Computed values

zircon-type ZrSiO4, La_{Zr}-La_{Zr}, charge -1, spin 1/2, about Cs symmetry, nucleus: O with 1 Si at 1.61 Å, 1 Zr at 2.09 Å and 1 La at 2.49 Å, 4.53 Å from the atom with the most spin | HSE06 | ¹⁷O A-tensor eigenvalue of smallest magnitude: 4.21 MHz | ¹⁷O principal hyperfine coupling constant (middle by magnitude): 4.53 MHz | largest-magnitude principal value of the ¹⁷O hyperfine tensor: -22.8 MHz | core spin-polarisation contribution to A_iso(¹⁷O): 7.66 MHz